First-principles data

crystal; symmetry; method; calculated band gap [eV]
calcium magnesium dioxide; P-4m2, No. 115; GW (G0W0@r²SCAN); 5.29
RbBiO2; C2/c, No. 15; HSE; 2.96
alamosite (lead(II) metasilicate); -; r²SCAN0; 5.16
ordered NiGe0.5Si0.5; P21/m, No. 11; r²SCAN; 0.00